Simulation summary

crystal; system; theory; remark; minimum segregation energy over all sites, relative to a substitutional site in bulk Ru (negative if bound) [eV]
V solute at the (10-12)[1-210] symmetrical tilt grain boundary in hcp Ru; one impurity atom per 0.69 nm²; r2SCAN; this method missed its lab check; -0.42